DFT results

crystal, symmetry, case, theory, remark, substitutional energy [eV]
La9AlSn2, P4/mmm, "As substituting for Sn, 1 in 4", r²SCAN+SOC, -, -0.34
Ga3AlAs4, P3m1, "Te substituting for As (site 6 of 8), 1 in 24", WC, doubtful: it includes the strain energy of another functional's geometry, 0.86